DFT results

Calculations on the (100) surface plane of Hf₂WGa₂ in P4/mbm, no. 127 (13.8 Å film) with DFT-PBEsol yield a near-Fermi-level density of states (DOS, window half-width ≈ 0.2 eV) of 0.864 states/eV per atom.
Calculations on the (110) surface plane of CdPo in F4̄3m, no. 216 (9.5 Å film) with hybrid DFT (HSE06) (remark: doubtful: it includes the strain energy of another functional's geometry) yield a surface energy of 0.16 J m⁻².